| Crystal | Symmetry | System | Functional | Remark | Result | expt. |
|---|---|---|---|---|---|---|
| VSi2 | I4/mmm | neutral vanadium antisite on the Si site, 27-atom cell, V-rich | PBEsol | - | ΔEf 0.4 eV | - |
| K2Na2HgAs2(11-20) slab | R-3m | 10.6 Å film | TM | doubtful: it includes the strain energy of another functional's geometry | specific surface energy 0.3 J m⁻² | - |
| TaNb2Ge6 | C222 | Hf_Ta center, 1 in 4 | PBEsol | - | density of states within about 0.4 eV of the Fermi energy 0.335 states/eV per atom | - |
| V3Cu | Cmmm | (010) surface, 5.8 Å film | PBEsol | - | specific surface energy 2.6 J m⁻² | - |
| B2 VRu | Pm-3m | Li_V center, 1 in 16 | r2SCAN-L | doubtful: it includes the strain energy of another functional's geometry | substitution energy -0.9 eV | - |
| HfNb3CN2 | Imm2 | (010) surface, 11.1 Å film | HSE06 | - | calculated band gap Eg 0.0 eV | - |
| ZrTaAlC | P63mc | - | HSE06 | - | density of states within about 0.2 eV of the Fermi energy 0.275 states/eV per atom | - |
| BaMgY2O5 | Immm | (100) surface, 7.5 Å film | HSE12 | - | calculated band gap Eg 4.0 eV | - |
| ZrWMo2S8 | P3m1 | neutral V_Mo center (site 1 of 2), 36-atom cell | GFN1-xTB (tight binding) | doubtful: it relaxed to a cell whose proportions differ from the given one's by over 8% | density of states within about 0.4 eV of the Fermi energy 0.282 states/eV per atom | - |
| HfSe3 | P21/m | Co_Se center (site 1 of 3), 1 in 24 | BEEF-vdW | doubtful: the moment doesn't fit the electron count, so bands are partly filled on this k-mesh | net spin magnetisation per cell 0.517 μB; maximum local spin moment 0.507 μB | - |
| W3MoS4Te4 | Cm | - | rVV10 | - | softest optical mode frequency at q = 0 (negative if unstable) 59.42 cm⁻¹ | - |
| TiPt2Zn2(0 0 1) slab | C2/m | 8.8 Å film | PBEsol | - | WF 4.7 eV | - |
| Ta2Pd9Ni | P4/mmm | neutral V_Ni center, 48-atom cell | r2SCAN+rVV10 | - | density of states within about 0.4 eV of the Fermi energy 0.331 states/eV per atom; DOS spin polarization near EF -26.04 %; maximum local spin moment 1.299 μB | - |
| Ta3WCo8 | P3m1 | neutral V_Ta center (next to 12 Co, 3 Ta and 1 W), 36-atom cell | rev-vdW-DF2 | - | density of states within about 0.4 eV of the Fermi energy 1.414 states/eV per atom; DOS spin polarization near EF -5.80 %; net spin magnetisation per cell 7.446 μB; maximum local spin moment 0.480 μB | - |
| Rb2NaHgF6 | Fm-3m | In_Hg center, 1 in 4 | LDA | doubtful: it includes the strain energy of another functional's geometry | substitution energy -5.8 eV | - |
| hexagonal GeSb4Te7 | - | Mn_Ge center, 1 in 4 | LDA | - | calculated largest energy gap near the Fermi level 0.345 eV; calculated E_LUMO − E_HOMO 0.345 eV | GeSb4Te7 (amorphous): optical gap = 0.5 eV (film, optical transmission) |